r2SCAN+rVV10 predicts that the reaction Se-Se + HCl → Se-Cl + H-Se of one molecule with one Se-Se bond in amorphous-phase As₂Se₃ (at one 2.35 Å bond picked as typical, with the attacked Se bonded to 1 Se and 1 As, and the leaving Se to 1 Se and 1 As at an angle of 103° to the bond, with the molecule beside it, before it reacts) (remark: a learned potential made the glass) has a Bader charge of the attacked Se of -0.15 e, a Bader charge of the leaving Se of -0.17 e, a Bader charge of the molecule's Cl of -0.45 e and a Bader charge of the transferred H of 0.34 e.

r2SCAN+rVV10 gives the reaction Se-Se + CH3OH → Se-OCH3 + H-Se of one molecule with one Se-Se bond in amorphous-phase GeSe₂ (at one 2.35 Å bond picked as typical, with the attacked Se bonded to 1 Se and 1 Ge, and the leaving Se to 1 Se and 1 Ge at an angle of 97° to the bond, with the molecule beside it, before it reacts) (remark: a learned potential made the glass) a Bader charge of the attacked Se of -0.22 e, a Bader charge of the leaving Se of -0.22 e, a Bader charge of the molecule's O of -1.19 e and a Bader charge of the transferred H of 0.60 e.